First-principles data

In2SeS in P-3m1 by r2SCAN+D3(BJ) → electron effective mass 0.14 mₑ
KVSO6 in P212121, +5.4% shear deformation between [100] and [010] by DFT-LDA → electron effective mass 1.84 mₑ
MgPbSe2 in R3m by DFT (PBEsol) → electron effective mass 0.46 mₑ
GaAlS3 in R-3 by DFT (PBEsol) (remark: doubtful) → electron effective mass 0.15 mₑ
SnMgGe2N4 in Cm, -2.4% isotropic strain within the (001) plane by DFT (PBE) (remark: doubtful: the k-points may have missed a band edge, or a crossing of bands) → electron effective mass 0.54 mₑ
Bi3Sb3Se2STe6, sheet by DFT (PBE) → electron effective mass 0.10 mₑ
RbScTiO4 in I4mm by BLYP (remark: doubtful) → electron effective mass 1.36 mₑ
WMoO6 in P21, +0.75% uniaxial strain along [100] by r2SCAN meta-GGA (remark: doubtful: the cells may differ in a second way, such as a distortion that only some of them made, so their differences needn't come from the stated change) → electron effective mass 0.54 mₑ
LaHf2TaO8 in I-4 by r2SCAN meta-GGA (remark: doubtful) → electron effective mass 2.19 mₑ
Pb3F5I in Cmc21, +3.6% shear deformation between [010] and [100] by r2SCAN meta-GGA (remark: doubtful) → electron effective mass 0.92 mₑ
Sc2GaAlO6 in P-6m2, pressure: 16 GPa by GLLB-SC → electron effective mass 0.67 mₑ
Pb2MoO5 in C2/m, +2% uniaxial strain along [010] by revPBE (remark: doubtful) → electron effective mass 1.16 mₑ
In2Al3P3As2 in R3m, +1.6% isotropic strain within the (0001) plane by RPBE → electron effective mass 0.09 mₑ
CdSnO3 in C2/m, +2.4% [010] uniaxial strain, lateral dimensions fixed by TPSS → electron effective mass 0.19 mₑ
wurtzite AlP in P63mc by DFT (PBE) → electron effective mass 0.33 mₑ
Ge2SSe, sheet, -2% biaxial strain in its plane by DFT (PBE) (remark: doubtful) → electron effective mass 0.16 mₑ
SrCaAsI in Pmm2 by DFT (PBEsol) → electron effective mass 0.27 mₑ
TiO2 in Fd-3m by GFN1-xTB (tight binding) → electron effective mass 1.76 mₑ; vs experiment: TiO2 (anatase, I41/amd): electron mass 1 m_e (single crystal)
γ-Si3N4 in Fd-3m by r2SCAN meta-GGA → electron effective mass 0.38 mₑ; vs experiment: Si3N4 (amorphous): electron mass 0.5 m_e (film, approximate value)
ilmenite-type MnNiO3 in R-3, -2.4% isotropic strain within the (11-20) plane by r2SCAN meta-GGA → electron effective mass 2.77 mₑ
Na2CO3 in C2/m, +2% isotropic strain within the (010) plane by r2SCAN meta-GGA → electron effective mass 0.61 mₑ
Li2W2O7 in P-1 by r2SCAN meta-GGA → electron effective mass 3.56 mₑ
W2S3Te in Pmc21 by DFT (PBE) (remark: doubtful) → electron effective mass 0.54 mₑ
Al2TaNbO8 in Pnc2, +1.5% isotropic strain within the (100) plane by DFT (PBE) → electron effective mass 1.10 mₑ